BaNiSn in Pnma, No. 62
functional: r²SCAN
avg. Bader charge (Ba): 1.23 e
avg. Bader charge (Ni): -0.55 e
avg. Bader charge (Sn): -0.68 e

Rb2KIrF6 in C2/m
functional: r²SCAN
avg. Bader charge (Rb): 0.92 e
avg. Bader charge (K): 0.89 e
avg. Bader charge (Ir): 1.70 e
avg. Bader charge (F): -0.74 e

AuTeCl7 in P-1
functional: r²SCAN+rVV10
avg. Bader charge (Au): 0.83 e
avg. Bader charge (Te): 1.87 e
avg. Bader charge (Cl): -0.39 e

sodium superoxide in Pnnm, No. 58
functional: r²SCAN
avg. Bader charge (Na): 0.89 e
avg. Bader charge (O): -0.44 e

AlGe in P-1, No. 2
functional: r²SCAN
avg. Bader charge (Al): 1.71 e
avg. Bader charge (Ge): -1.71 e

Cu6SnGe in Pmm2
functional: r²SCAN
avg. Bader charge (Cu): -0.02 e
avg. Bader charge (Sn): 0.24 e
avg. Bader charge (Ge): -0.12 e

Ba2F18Zn7 in P-1, No. 2
functional: r²SCAN
avg. Bader charge (Ba): 1.77 e
avg. Bader charge (Zn): 1.51 e
avg. Bader charge (F): -0.78 e

CaGa2Zn10 in Fmmm, No. 69
functional: r²SCAN
avg. Bader charge (Ca): 1.34 e
avg. Bader charge (Zn): -0.08 e
avg. Bader charge (Ga): -0.26 e

CsF4Ga in P4/mmm, No. 123
functional: r²SCAN
avg. Bader charge (Cs): 0.94 e
avg. Bader charge (Ga): 2.22 e
avg. Bader charge (F): -0.79 e

CuLa2O6Pd in P2_1/c, No. 14
functional: r²SCAN+U
avg. Bader charge (La): 2.16 e
avg. Bader charge (Cu): 1.25 e
avg. Bader charge (Pd): 1.42 e
avg. Bader charge (O): -1.17 e

Cu3Ga in P6_3/mmc, No. 194
functional: r²SCAN
avg. Bader charge (Cu): -0.08 e
avg. Bader charge (Ga): 0.23 e

EuNaO8S2 in P2_1/m, No. 11
functional: r²SCAN
avg. Bader charge (Na): 0.92 e
avg. Bader charge (Eu): 2.23 e
avg. Bader charge (S): 4.09 e
avg. Bader charge (O): -1.42 e

YAgGe2 in P21/m
functional: r²SCAN
avg. Bader charge (Y): 1.68 e
avg. Bader charge (Ag): -0.26 e
avg. Bader charge (Ge): -0.71 e

Cr2CuPd9 in P4/mmm, No. 123
functional: r²SCAN
avg. Bader charge (Cr): 1.03 e
avg. Bader charge (Pd): -0.26 e
avg. Bader charge (Cu): 0.30 e

γ-eucryptite (AlLiO4Si)
functional: r²SCAN
avg. Bader charge (Li): 0.91 e
avg. Bader charge (Al): 2.58 e
avg. Bader charge (Si): 3.33 e
avg. Bader charge (O): -1.70 e

Fe2MnNa2O12P3 in C2/c, No. 15
functional: r²SCAN+U
avg. Bader charge (Na): 0.90 e
avg. Bader charge (Mn): 1.60 e
avg. Bader charge (Fe): 1.81 e
avg. Bader charge (P): 3.88 e
avg. Bader charge (O): -1.55 e

hexagonal lanthanum bromide in P6_3/m, No. 176
functional: r²SCAN+rVV10
avg. Bader charge (La): 2.02 e
avg. Bader charge (Br): -0.67 e

Ca3Mg7Zn2 in R-3m
functional: r²SCAN
avg. Bader charge (Ca): 1.29 e
avg. Bader charge (Mg): 0.32 e
avg. Bader charge (Zn): -3.05 e

LaNi9Si4 in I4/mcm
functional: r²SCAN
avg. Bader charge (La): 1.61 e
avg. Bader charge (Ni): -0.30 e
avg. Bader charge (Si): 0.28 e

KLi4Pd3F12 in Im-3
functional: r²SCAN
avg. Bader charge (K): 0.89 e
avg. Bader charge (Li): 0.92 e
avg. Bader charge (Pd): 1.31 e
avg. Bader charge (F): -0.71 e

Ag3CaSb2 in Immm, No. 71
functional: r²SCAN
avg. Bader charge (Ca): 1.42 e
avg. Bader charge (Ag): -0.14 e
avg. Bader charge (Sb): -0.50 e

Ca2Ir3Ta in P6_3/mmc, No. 194
functional: r²SCAN
avg. Bader charge (Ca): 1.33 e
avg. Bader charge (Ta): 1.21 e
avg. Bader charge (Ir): -1.29 e

KPt5 in P6/mmm
functional: r²SCAN
avg. Bader charge (K): 0.76 e
avg. Bader charge (Pt): -0.15 e

double perovskite barium manganese tungstate
functional: r²SCAN+U
avg. Bader charge (Ba): 1.60 e
avg. Bader charge (Mn): 1.56 e
avg. Bader charge (W): 3.16 e
avg. Bader charge (O): -1.32 e

AuBa4Mg in P-1, No. 2
functional: r²SCAN
avg. Bader charge (Ba): 0.79 e
avg. Bader charge (Mg): -1.53 e
avg. Bader charge (Au): -1.63 e

Cr5CsS8 in C2/m, No. 12
functional: r²SCAN
avg. Bader charge (Cs): 0.83 e
avg. Bader charge (Cr): 1.40 e
avg. Bader charge (S): -0.98 e

AlFeKMg2O12Si3 in P1, No. 1
functional: r²SCAN+U
avg. Bader charge (K): 0.90 e
avg. Bader charge (Mg): 1.76 e
avg. Bader charge (Fe): 1.96 e
avg. Bader charge (Al): 2.58 e
avg. Bader charge (Si): 3.34 e
avg. Bader charge (O): -1.58 e

Al2MnSSe3 in P1, No. 1
functional: r²SCAN
avg. Bader charge (Mn): 1.17 e
avg. Bader charge (Al): 2.26 e
avg. Bader charge (Se): -1.40 e
avg. Bader charge (S): -1.50 e

CsH2ClF8 in P-1
functional: r²SCAN
avg. Bader charge (Cs): 0.96 e
avg. Bader charge (H): 0.75 e
avg. Bader charge (Cl): 1.88 e
avg. Bader charge (F): -0.54 e

Ag3LaS3 in R-3, No. 148
functional: r²SCAN
avg. Bader charge (Ag): 0.38 e
avg. Bader charge (La): 1.88 e
avg. Bader charge (S): -1.00 e

divanadium hydride in C2/m, No. 12
functional: r²SCAN
avg. Bader charge (V): 0.36 e
avg. Bader charge (H): -0.71 e

hexagonal perovskite Ba3CeO9Ru2
functional: r²SCAN
avg. Bader charge (Ba): 1.61 e
avg. Bader charge (Ce): 2.27 e
avg. Bader charge (Ru): 1.78 e
avg. Bader charge (O): -1.18 e